First-principles data

| compound | symmetry | method | result |
|---|---|---|---|
| monoclinic O$_{6}$PaSr$_{2}$Tb | P2$_{1}$/c | r²SCAN | electron mass (at 12° from [10−1]) 18 m_e |
| C4H4AgN3O2 | Pca21 | r²SCAN+rVV10 | electron density of states mass 13 m_e; effective density of conduction states at 300 K 1.1e+21 per cm³; distance to the next conduction band 0.00 eV; hole mass 23 m_e; hole density of states mass 16 m_e; effective density of valence states at 300 K 1.7e+21 per cm³ |
| monoclinic F$_{8}$Sn$_{2}$Zr | C2/m | r²SCAN+rVV10 | electron mass within layers 1.5 m_e; electron density of states mass 3.1 m_e; effective density of conduction states at 300 K 1.4e+20 per cm³; distance to the next conduction band 0.14 eV; hole mass 1.8 m_e; hole mass within layers 1.4 m_e |
| monoclinic Au$_{2}$BaBi$_{2}$ | P2$_{1}$/m | r²SCAN+rVV10 | elastic constant (C11) 86.4 GPa; elastic constant (C12) 51.2 GPa; elastic constant (C13) 55.1 GPa; elastic constant (C22) 82.9 GPa; elastic constant (C23) 57.1 GPa; elastic constant (C33) 79.5 GPa |
| KGe2SbBr8 | P-1 | r²SCAN+rVV10 | volume 33 Å³/atom |
| monoclinic AuCu$_{2}$RbS$_{2}$ | C2/m | r²SCAN+rVV10 | hole mass (along b) 0.39 m_e; hole mass (at 18° from a) 0.70 m_e; hole mass (at 18° from the normal to the ab plane) 1.6 m_e |
| Rb2CoO4 | Pnma | r²SCAN+U | nearest neighbours (Co–O) 1.64 Å; nearest neighbours (Rb–O) 2.83 Å |
| orthorhombic CoCr$_{6}$Rh$_{5}$ | Immm | r²SCAN | magnetic moment 0.0 μB/atom |
| orthorhombic AuIrSe$_{3}$Sn | Cmcm | r²SCAN | resistivity times mean free path along worst axis 55.0 ×10⁻¹⁶ Ω m² |
| monoclinic Co$_{2}$Hf$_{4}$In$_{5}$ | P2/m | r²SCAN | electrons per atom (filled shells, Hf 5d) 3.1; band centre from the Fermi level (filled shells, Hf 5d) -2.37 eV; electrons per atom (filled shells, Co 3d) 7.8; band centre from the Fermi level (filled shells, Co 3d) -2.29 eV; electrons per atom (filled shells, In 5s) 1.0; band centre from the Fermi level (filled shells, In 5s) -6.07 eV |
| orthorhombic Mn$_{2}$Rh | Cmcm | r²SCAN | bulk modulus 135 GPa |
| orthorhombic BaCaCdP$_{2}$ | Cmc2$_{1}$ | r²SCAN+rVV10 | nearest neighbours (Cd–P) 2.60 Å; nearest neighbours (Ca–P) 2.88 Å; nearest neighbours (Ba–P) 3.21 Å |